SrCaHf2O6 (I-42m)
functional: MACE-MPA-0 (machine-learned potential)
remark: without LO-TO splitting
top zone-centre optical mode: 799 cm^-1

VPd3 (Pm-3m)
functional: AM05
remark: not the ground state; doubtful: it includes the strain energy of another functional's geometry
formation enthalpy: -0.22 eV/atom

Ba2ZnSb2 (Ibam)
functional: PBEsol
calculated smallest valence-to-conduction band gap at the same k-point: 0.429 eV

In3N7Sc4 (C2/m), uniaxial strain ∥ [010]: +2%
functional: PBE
remark: without LO-TO splitting
top zone-centre optical mode: 566 cm^-1

Mg2O5Zn3 (Imm2), +0.5% (010) biaxial strain
functional: PBEsol
hole effective mass (harmonic mean over directions): 1.170 m0
strain energy per atom: 0.346 meV per atom
half-trace of the in-plane stress tensor (compression negative): 1.109 GPa

karrooite (MgO5Ti2) (Cmcm), +2% (100) biaxial strain
functional: SCAN
remark: doubtful
hole effective mass (harmonic mean over directions): 2.976 m0

δ-WN (P-6m2), +0.8% uniaxial strain along [1-100]
functional: PBEsol
density of states N(E) averaged over approximately EF ± 0.2 eV: 0.517 states/eV per atom
avg. Fermi velocity vF: 7.001 10⁵ m/s

GeO4Si (Cmmm), keeping the SnSiO4 lattice
functional: HSE03
calculated smallest valence-to-conduction band gap at the same k-point: 2.688 eV

Ag3Cu3N2 (P-4m2), uniaxial strain ∥ [110]: -0.75%
functional: PBE
hole effective mass (harmonic mean over directions): 0.266 m0
strain energy per atom: 0.146 meV per atom
uniaxial stress σ (positive in tension): -0.348 GPa

KI (Pm-3m), +0.8% biaxial strain in the (110) plane
functional: HSE06@PBE
calculated smallest valence-to-conduction band gap at the same k-point: 4.684 eV
observed: unstrained KI (rocksalt, Fm-3m): band gap 6.0 eV

GeSe, sheet
functional: HSE06
calculated smallest valence-to-conduction band gap at the same k-point: 1.264 eV

Mn2O7Sb2 (Fd-3m)
functional: PBE+U
formation enthalpy: -1.95 eV/atom

HISr (P4/nmm)
functional: LDA
calculated smallest valence-to-conduction band gap at the same k-point: 2.977 eV

CdGaInO4 (R3m), at 7.5 GPa
functional: HSE06+D3(BJ)-ATM
calculated smallest valence-to-conduction band gap at the same k-point: 2.414 eV

WSSe (P-3m1)
functional: GFN1-xTB (tight binding)
V/N: 17.9 Å³/atom

Mo3Se3Te5W (P3m1)
functional: rev-vdW-DF2
V/N: 23.5 Å³/atom